Formula & Space group & Theory & Isotropic aggregate VS [km s⁻¹] & Debye temperature from elastic constants [K] \\
\hline
tetragonal Cd₅CrNi₂O₈ & P4/mmm & DFT-PBEsol & 2.273 & 334.7 \\